Calculated properties

We ran DFT-HSE06 on Y(Zr) in hafnium zirconate (HfZrO4) [No. 7] (polar orthorhombic phase, Hf and Zr in alternate (001) planes, charge 0, spin 1/2, about C1 symmetry, nucleus: Hf with 7 O at 2.03 to 2.28 Å, 4.53 Å from the atom with the most spin) (remark: a lower, rearranged state exists; the isotropic part lacks core polarization) and found that its isotropic hyperfine coupling constant of ¹⁷⁷Hf is 1.64 MHz and its ¹⁷⁷Hf anisotropic hyperfine parameter b (A∥ = a + 2b) is 1.99 MHz. When Y on Hf's site next to Zr on Hf's site in monoclinic HfO2 [P21/c] (charge 0, spin 1/2, about C1 symmetry, nucleus: Hf with 7 O at 2.04 to 2.21 Å, 2.14 Å from the atom with the most spin) is calculated with DFT-HSE06 (remark: the isotropic part lacks core polarization), the isotropic hyperfine coupling constant of ¹⁷⁷Hf is -18.0 MHz and the ¹⁷⁷Hf anisotropic hyperfine parameter b (A∥ = a + 2b) is -0.77 MHz.